According to r²SCAN-D4//rev-vdW-DF2, solid Ir(C13H19)(cod) (C13H19 has SMILES C=C(C)[CH-]C1=CCC2CC1C2(C)C) (molecular solid, space group P21, 4 formula units in the primitive cell) (remark: the same calculation in rev-vdW-DF2 missed its lab check on differences between like compounds) has a vibrationless sublimation energy Δ_subE at 0 K of 111.2 kJ mol⁻¹, a Δ_subH at 298 K (approximated by static Δ_subE − 2RT) of 106.2 kJ mol⁻¹ and a dispersion component (D4) of the static energy of sublimation of 82.5 kJ mol⁻¹.

At the r²SCAN+rVV10 level, the reaction Sn-O-H* + Hf(NMe2)4 → Sn-O-Hf(NMe2)3* + HNMe2 (next cycle's ligand exchange; following O-H* + SnCl4 → O-SnCl3* + HCl and then O-SnCl3* + H2O → O-SnCl2(OH)* + HCl and then O-SnCl2(OH)* + H2O → O-SnCl(OH)2* + HCl and then O-SnCl(OH)2* + H2O → O-Sn(OH)3* + HCl; the grafted Sn is bonded to one O and one OH of the surface) on α-cristobalite SiO2(101) with 4.9 single silanols per nm² (1.63 nm² cell) shows a ΔZPE_ads before reaction of 0.03 eV.

According to r²SCAN, the fcc Rh(111) / 7 atomic planes of Ta-terminated WC-type TaN(0001) / fcc Rh(111) junction (bottom-up layer order, 16:13:16 surface meshes in the common cell, largest strain 1%, in-plane misorientation of close-packed rows 14° between layers 1 and 2 and 14° between layers 2 and 3, twinned electrodes) (remark: an idealized interface) has a Bader charge transfer per unit area, bottom Rh (positive when this Rh donates electrons) of -6.4 e/nm², a σ_Bader(TaN) of 12.8 e/nm² and a net Bader charge per unit area of the upper Rh of -6.4 e/nm².

According to harmonic transition-state theory on RPBE//rev-vdW-DF2, the reaction BHF* → BH* + F* on Mo(110) has a lg(k_fwd/s⁻¹) at 200 °C of -0.9, a lg(k_fwd/s⁻¹) at 300 °C of 1.4, a lg(k_fwd/s⁻¹) at 400 °C of 3.1 and a log10 of the reverse rate constant in s⁻¹ at 300 °C, per site at unit coverages of 4.3.

According to r²SCAN, a Zr-on-Ti substitution (Zr_Ti) in tetragonal strontium titanate (space group I4/mcm) (net charge 0 e) has a ⟨q_Bader⟩ over 4 O atoms at 2.0 Å from the defect centre of -1.34 e, a ⟨q_Bader⟩ over 2 O atoms at 2.1 Å from the defect centre of -1.34 e, a ⟨q_Bader⟩ over 8 Sr atoms at 3.4 Å from the defect centre of 1.62 e, a Bader effective charge of an individual Ti atom at a distance of 3.9 Å from the defect center of 2.30 e, a Bader effective charge of an individual Ti atom at a distance of 4.0 Å from the defect center of 2.30 e and a Bader effective charge of an individual O atom at a distance of 4.2 Å from the defect center of -1.31 e.

According to PBE0-D3(BJ)//ωB97X-D3(BJ), the gas-phase ion-pair formation e⁻ + tBuSH → (CH3)2CSH⁺ + CH3⁻ + e⁻ (parent molecule: tert-butanethiol) (remark: not checked against measurements) has a thermochemical reaction threshold ΔE(0 K) of 9.89 eV.

According to r²SCAN on HSE06 geometries, the As-N pair (As_Si–Nᵢ) in diamond cubic silicon (space group Fd-3m) (charge +1, spin 1/2, about C1 symmetry, nucleus: Si with 1 N at 1.74 Å and 3 Si at 2.29 to 2.63 Å, with the most spin) (remark: this charge is never the stable one; the isotropic part lacks core polarization) has an A_iso(²⁹Si) of -201 MHz and an A_dip(²⁹Si) (A∥ = A_iso + 2A_dip) of -48.4 MHz.

According to scalar-relativistic PBE0, the Zr–Rh pair (neutral atoms, isolated) (CM-frame energies, classical scattering off the repulsive wall of the lowest electronic state found) (remark: not checked against measurements) has a MTCS at 100 eV of 4.41 Å², a MTCS at 300 eV of 2.98 Å², a MTCS at 1000 eV of 1.75 Å² and a MTCS at 3000 eV of 0.928 Å².

According to PBE0-D3(BJ), gaseous LaCl2(SMe) has a d_min(La-Cl), central atom to ligand of 2.583 Å, a d_max(La-Cl), center to ligand of 2.602 Å, a La-S bond length (central atom to ligand) of 2.641 Å, a q_IAO of the central La of 1.12 e and a Bader partial charge on the La centre of 2.04 e.

According to ωB97M-V//ωB97X-D3(BJ), the gas-phase dissociation WO2(OEt)2⁺ → WO(OEt)2 + O⁺ (remark: not checked against measurements) has a 0 K dissociation energy of 10.69 eV.

At the r²SCAN level, an In atom (bonded to 6 O; 3.54 Å from the defect) at interstitial H (charge -1; as a hydroxyl; nearest metals In at 2.6 Å, In at 2.7 Å, In at 3.0 Å, In at 3.2 Å and In at 3.2 Å) in glassy In₂O₃ (remark: not checked against measurements; a learned potential made the glass; it may ionize in a larger cell; metals trap two of the electrons, and in HSE06 such forms are almost never as stable as charge +1; includes a lasting rearrangement of the glass; without the cell's charged background, about 0.2 eV higher per unit of positive charge; with the core hole its sign may differ) shows an In 1s BE shift (initial state only) vs. mean In BE of the defect-free film of -0.12 eV and an initial-state ΔBE(In 1s) vs. the same atom without the defect of 0.04 eV.

According to rev-vdW-DF2, atomic P adlayer on Al-terminated RuAl(100) (in-plane cell area 1.07 nm²) (remark: at best metastable in rev-vdW-DF2) has a work function Φ at 14.9 nm⁻² of 4.85 eV and an average net Bader charge on each adsorbate at 14.9 nm^-2 of -0.55 e.

At the HSE level, the Si-vacancy pair (Si_Al–V_O) in α-alumina (space group R-3c) (energetically preferred configuration in each charge state) (remark: not checked against measurements) shows a relaxation volume (charge state -1, electron reservoir at the VBM) of 7.4 Å^3, a charge-state -1 relaxation volume, Fermi level pinned to the conduction band edge of -0.8 Å^3, a strain derivative of the defect formation energy, dE_f/dε, for biaxial tension in the (001) plane, q = -1, E_F at the VBM of -241 meV/%, a strain derivative of the defect formation energy for uniaxial stress along [100] (tensile strain positive), charge state -1, E_F at the VBM, minimum over defect orientations of -215 meV/% and a max ∂E_form/∂ε for [100] uniaxial stress, tension positive, maximum taken over orientations, charge state q = -1, ε_F = VBM of 38 meV/%.

At the ωB97M-V/C-PCM//B3LYP-D4 level, the aqueous cleavage of the Zn-O bond of Zn(OH)(H2O)2-OGa(OH)2(H2O) (a cluster model of an oxide of In, Ga, Zn or Sn, such as IGZO or ITO) by HF with H3O⁺ (via initial addition of the incoming ligand to the metal, 1 M etchant as a preformed complex, 3 added explicit waters) (remark: this method missed its lab check; the change with temperature is unreliable; the metal has fewer neighbors than in many solids, so may react far more easily than its film; the metal may hold too few waters; ωB97M-V's barriers on metals are below measured ones; forms with a further bridge, which can be much lower, were left out) shows a per-bond log10 TST rate (rate in s⁻¹) for 1 M preassociated etchant at T = 80 °C of 8.3.

At the HISS level, the hydrogen interstitial (H_i) in the vicinity of the monolayer MoS₂/a-HfO₂ interface (5.9 Å inside a-HfO₂ from interface 2, coordinated by 1 O (q = +1) or 2 Hf (q = -1)) (remark: one site in one model; shallow levels aren't counted) shows a most stable charge state from VBM to CBM of ML MoS₂ of 1 e.

At the LAK on r²SCAN geometries level, a Ga atom (bonded to 4 O at 1.85 to 1.93 Å) in amorphous indium gallium zinc oxide with an atomic ratio of In:Ga:Zn = 2:1:1 (defect-free, melt-quenched sample 4) (remark: such values missed their lab check; a learned potential made the glass) shows a ⁷¹Ga quadrupolar coupling constant C_Q of 14.4 MHz.

According to optB88-vdW//rev-vdW-DF2, the reaction Cu(P(CH3)3)(acac)* + H* → Cu(P(CH3)3)* + Hacac* on Al-terminated θ-CuAl2(001) (Hacac: acetylacetone (enol), acac: acetylacetonate) (remark: this method puts whole depositions too far uphill; a bond is so stretched that an adsorbate may be little more than its pieces) has a reaction energy at infinite separation of the adsorbed species of 0.37 eV.

According to DD-r²SCAN, a Ru-on-Ga substitution (Ru_Ga) in 3C-gallium phosphide (overall spin moment 1 μB when the defect charge is 0, 2 μB when it is -1) (remark: the spin is unsure) has a transition level ε(0/-1) measured from the VBM of 1.41 eV and a transition level ε(0/-1) measured down from the CBM of 0.94 eV.

According to one-shot HSE06 on r²SCAN+rVV10 orbitals and geometries, a T-phase (P42/nmc) HfO₂ (112) film with 8 layers of metal ions and vacuum on both sides (planes indexed using lattice constants 3.6, 3.6, 5.2 Å, after adsorption of 3 HCl on each face of the 36 Å² cell) (remark: not checked against measurements) has a bulk energy of the parent phase with respect to monoclinic P21/c bulk of 155.5 meV per cation.

At the ωB97M-V//ωB97X-D3(BJ) level, the gas-phase dissociative ionization e⁻ + SbCl2(SMe) → SbCl2 + SMe⁺ + 2 e⁻ (remark: not checked against measurements) shows a thermochemical reaction threshold ΔE(0 K) of 11.69 eV.

According to r²SCAN, a Ga atom (bonded to 6 O; to 5 O without the defect; 3.67 Å from the defect) at an O vacancy holding one H (charge -1; as H on metal; the missing O was bonded to 3 Ga; nearest metals Ga at 1.4 Å, Zn at 2.0 Å, Ga at 2.3 Å, Zn at 3.0 Å and Ga at 3.2 Å) in amorphous indium gallium zinc oxide with an atomic ratio of In:Ga:Zn = 1:2:1 (remark: not checked against measurements; a learned potential made the glass; metals trap two of the electrons, and in HSE06 such forms are almost never as stable as charge +1; without the cell's charged background, about 0.2 eV higher per unit of positive charge; with the core hole its sign may differ) has a Ga 1s BE shift (initial state only) vs. mean Ga BE of the defect-free film of -0.14 eV and an initial-state ΔBE(Ga 1s) vs. the same atom without the defect of -0.03 eV.

According to PBE0-D3(BJ)//ωB97X-D3(BJ), the gas-phase dissociative electron attachment e⁻ + Rh(EtCp)(CO)2 → Rh(EtCp)(CO)⁻ + CO (remark: not checked against measurements) has a thermochemical reaction threshold ΔE(0 K) of 0.96 eV.

According to r²SCAN, interstitial H in amorphous In-Zn oxide (In:Zn = 1:5) (150-atom sample no. 1) (remark: a learned potential made the glass; not checked against measurements; the RPA puts such levels lower in energy; the trap may ionise in a larger cell) has a trap depth below E_C of the (+1/-1) level, with the energetically preferred site taken for each charge of -0.89 eV.

At the HSE06 on r²SCAN+rVV10 geometries level, a wurtzite GaN (0001) slab model (space group P63mc, 3 cation layers, no substrate) (2×2 slab, F⁻ on the positive side and H⁺ on the negative side, each at a coverage of 3 per 35 Å²) (remark: not checked against measurements; sensitive to the arrangement of H; the k-mesh can miss a band edge) shows an electron affinity of the P+ face measured from the bulk E_C of 4.84 eV and an electron affinity (EA) based on the bulk conduction band edge, on the face with negative polarisation charge of 1.63 eV.

At the PBE0-D4//rev-vdW-DF2 level, gaseous Be2B4H16 in the saturated vapor over solid Be(BH4)2 (chain structure, space group I41cd, 8 formula units per primitive cell) (remark: the same calculation in rev-vdW-DF2 missed its lab check on differences between like compounds; melting and decomposition are ignored) shows a mole fraction in the saturated vapor at a total pressure of 1 Torr of 0.0032.

According to HISS, a Ge dangling bond (backed by three Si) near the interface of SiO2 on relaxed Si0.75Ge0.25(001) (0.5 Å into the Si0.75Ge0.25 from interface 2, total charge 0, reaction: Ge• + H2 → Ge-H + H) (remark: one path at one site in one model; the end is hardly a minimum; the same calculation in HSE06 missed its lab check) has a relative energy of the final state (zero: separated neutral dangling bond and H₂ gas molecule) of 1.33 eV.

At the harmonic transition-state theory on optB88-vdW//rev-vdW-DF2 level, the reaction Ru(EtCp)(dmpd)* → Ru(cyclo[C(CH2CH2)CHCHCHCH])(dmpd)* + H* on Ru(10-11) (dmpd: 2,4-dimethylpentadienyl) (remark: the same calculation in rev-vdW-DF2 missed its lab check on barriers) shows a lg(k_fwd/s⁻¹) at 200 °C of 3.3, a lg(k_fwd/s⁻¹) at 300 °C of 4.8, a lg(k_fwd/s⁻¹) at 400 °C of 5.9, a log10 of the reverse rate constant in s⁻¹ at 300 °C, per site at unit coverages of -23.7 and a reactive sticking coefficient at 300 °C (log10) of 0.0.

At the rev-vdW-DF2 level, Ru impurity at the coincidence-matched Cu(111)/bilayer-graphene heterointerface (one solute per 0.66 nm² of interface, 12:13 surface-cell match, rotation angle 16.1°, graphene under -1.5% and -1.5% in-plane strain) (remark: not checked against measurements; an idealized interface, with no sites tried inside the graphene) shows a solute segregation energy to the lowest-energy site from a substitutional site in bulk Cu (negative if bound) of 0.14 eV.

At the r²SCAN ΔSCF on r²SCAN+rVV10 geometries level, a surface Ni atom (bonded to H and 4 Si, and to Si of the adsorbate; 0.2 Å above the adsorbate-free surface's top heavy atom) beside reacted trisilylamine (split into H7NSi3 (on Ni and Si), H (on Si) and H (on Ni)) on bare (010) surface of NiSi (space group Pnma, b < a and b < c) (surface concentration Γ = 0.89 nm⁻²) (remark: its lab check passed, but had no case like this; the thin slab distorts; the surface is metastable, as it has a lower form; its calibration, in a metal, may not carry over; other products may be lower) shows a Ni 2p3/2 core-level binding energy relative to E_F (calibrated against one experimental peak) of 853.84 eV.

According to GGA-PBEsol, the Au vacancy on Al/Au-terminated P21/m AuAl(10-1) (ideal cut, lowest-energy termination, cell with β = 92°) (remark: the same calculation in r2SCAN missed its lab check on pure metals' adatoms; a lower path may exist; this ideal face wouldn't be stable in equilibrium) has an activation energy for migration along [010] of 0.55 eV, a total activation energy of diffusion (E_form + E_mig) in the [010] direction, stoichiometric crystal at 300 °C of 1.07 eV, a migration energy barrier transverse to [010] of 1.04 eV and an activation energy for diffusion perpendicular to [010] (formation + migration), stoichiometric crystal at 300 °C of 1.56 eV.

At the HSE level, near-interfacial V_O defect containing 2 added H atoms, a-SiO₂ on a-InGaZnO₄ (in the amorphous InGaZnO₄, 0.7 Å away from interface 2) (remark: one site in one model; one charge is only metastable; this method missed its lab check) shows an E_t − E_v (+2/0), a-InGaZnO₄ of 3.12 eV.

According to LAK ΔSCF on r²SCAN geometries, an O atom (bonded to 1 Al at 1.87 Å and 2 Hf at 2.02 to 2.21 Å; 1.7 Å into the monoclinic HfO2(001) from the electrode's outer plane) in a stack of monoclinic HfO2(001) between Ti3AlC(001) electrodes (remark: atoms' shifts narrowly missed their lab check; one small model of the interface; the stack's own moments are left out; the shift's zero is unsure by a few tenths of an eV) has an O 1s core-level shift with respect to the mean binding energy 3–5.5 Å from the metal in m-HfO₂(001) of -0.78 eV.